DFT results

gaseous SbCl3(NHMe2), name: trichloro(dimethylamine)antimony; ωB97M-V//ωB97X-D3(BJ); Sb 5p share of the extra electron's orbital in the relaxed anion 75 %; Cl 3p share of the extra electron's orbital in the relaxed anion 21 %; root-mean-square radius of the extra electron's orbital in the relaxed anion 2.0 Å